Calculated properties

| Compound | System | Theory | E_vac − EF [eV] |
|---|---|---|---|
| B2 LiPd | (110) surface plane, 4.2-Å-thick slab | GGA-PBEsol | 3.93 |